At the PBEsol+DMFT level, Al incorporated on the Ni sublattice (site 1 of 4) in Fe2PtNi2 in P4mm, no. 99 (25% Al) shows a largest paramagnetic-state d-shell local moment at long times of 2.431 μ_B and a highest instantaneous on-site magnetic moment of the d electrons of 2.703 μ_B.
At the PBEsol+DMFT level, W2Ir3Co3 in P-6m2, no. 187 shows a largest paramagnetic-state d-shell local moment at long times of 0.322 μ_B and a highest instantaneous on-site magnetic moment of the d electrons of 1.492 μ_B.
At the PBEsol+DMFT level, Au incorporated on the Al sublattice in Nb2AlC MAX phase (1 in 8) shows a largest paramagnetic-state d-shell local moment at long times of 0.097 μ_B and a highest instantaneous on-site magnetic moment of the d electrons of 1.698 μ_B.
At the PBEsol+DMFT level, YFeB in P4/nmm shows a largest paramagnetic-state d-shell local moment at long times of 0.455 μ_B and a highest instantaneous on-site magnetic moment of the d electrons of 1.765 μ_B.
At the PBEsol+DMFT level, F incorporated on the O sublattice in Ba2MnWO6 in I4/mmm, no. 139 (1 in 18) (remark: not the ground state) shows a largest paramagnetic-state d-shell local moment at long times of 4.778 μ_B and a highest instantaneous on-site magnetic moment of the d electrons of 4.801 μ_B.
According to PBEsol+DMFT, Ca2Ni2Zn (100) in Immm, no. 71 (4.1 Å film) has a largest paramagnetic-state d-shell local moment at long times of 0.074 μ_B, a highest instantaneous on-site magnetic moment of the d electrons of 0.858 μ_B and a ratio of the quasiparticle effective mass to the band mass of 1.179.
According to PBEsol+DMFT, a neutral Pt-on-Ni antisite (site 2 of 2) in CoPtNi6 in P-6m2, no. 187 (24-atom cell) has a largest paramagnetic-state d-shell local moment at long times of 1.526 μ_B and a highest instantaneous on-site magnetic moment of the d electrons of 1.853 μ_B.
At the PBEsol+DMFT level, a neutral S monovacancy (site 1 of 3) in VSnS3Te in P3m1, no. 156 (24-atom cell) (remark: doubtful: the cell, or its vacuum, may be too small for this result) shows a largest paramagnetic-state d-shell local moment at long times of 1.673 μ_B and a highest instantaneous on-site magnetic moment of the d electrons of 2.262 μ_B.
At the PBEsol+DMFT level, Co incorporated on the As sublattice in Ni5GaAs in P4/mmm, no. 123 (1 in 4) shows a largest paramagnetic-state d-shell local moment at long times of 1.775 μ_B and a highest instantaneous on-site magnetic moment of the d electrons of 1.946 μ_B.
According to PBEsol+DMFT, Ge incorporated on the Bi sublattice in MnBi2S4 in I41/amd, no. 141 (1 in 8) has a largest paramagnetic-state d-shell local moment at long times of 4.641 μ_B and a highest instantaneous on-site magnetic moment of the d electrons of 4.683 μ_B.
At the PBEsol+DMFT level, a neutral Te monovacancy in K3NbSeTe3 in R3m, no. 160 (32-atom cell) shows a largest paramagnetic-state d-shell local moment at long times of 1.866 μ_B and a highest instantaneous on-site magnetic moment of the d electrons of 2.311 μ_B.
At the PBEsol+DMFT level, MnRhTe (110) in F-43m, no. 216 (10.7 Å film) shows a largest paramagnetic-state d-shell local moment at long times of 3.968 μ_B and a highest instantaneous on-site magnetic moment of the d electrons of 4.052 μ_B.